DFT results

Within GGA-PBE, GaIn₃SbAs₃ [Pm] (under biaxial strain of -0.75% in the (001) plane) is found to have a first-shell As bond distance (max.) of 2.751 Å and a relative change in the (001) interplanar spacing of 0.519 %. Ca₂Pb (dicalcium plumbide) [Fm3̄m] was studied in HSE06@PBE, where its theoretical band gap equals 1.1 eV. When Ca2Pb (phase not stated) is measured, the band gap is 0.46 eV (298 K, from conductivity slope or optical absorption edge, not stated which).